We ran rev-vdW-DF2 on AlH3(N(CH3)3) adsorbed on Al-terminated θ-CuAl2(001) precovered with 1.1 iPr-amd per nm² (1.83 nm² cell, iPr-amd: N,N'-diisopropylacetamidinate) and found that its shortest Al–Cu bond length between adsorbate and surface is 2.58 Å, its nearest-neighbour distance from adsorbate Al to surface Al is 2.66 Å, its shortest H–Al bond length between adsorbate and surface is 1.75 Å, its intramolecular Al–N bond length of the adsorbed species is 2.15 Å, its intramolecular C–N bond length of the adsorbed species is 1.48 Å and its longest Al–H bond in the adsorbed species is 1.81 Å.